Simulation summary

interstitial H in amorphous InGaZnO4 (cooled at 270 K/ps) | HISS (remark: a learned potential made the glass; not checked against measurements; some of its traps are shallow in r2SCAN, and may ionise in a larger cell) | inter-sample standard deviation of the +1/-1 thermodynamic charge transition level, between the lowest-energy sites of each charge state 0.29 eV
H_i defect in amorphous In-Ga-Zn oxide, cation ratio In:Ga:Zn = 1:3:2 | DD-PBE0 (remark: a learned potential made the glass; not checked against measurements) | sample-to-sample standard deviation of the transition level ε(+1/-1) between the lowest-energy sites of the respective charge states, with only the hydride counted at q = -1 0.15 eV
interstitial hydrogen in amorphous In<sub>2</sub>O<sub>3</sub> | HSE06 (remark: a learned potential made the glass; not checked against measurements; the RPA puts such levels lower in energy; some of its traps are shallow in r2SCAN, and may ionise in a larger cell) | inter-sample standard deviation of the +1/-1 thermodynamic charge transition level, between the lowest-energy sites of each charge state 0.17 eV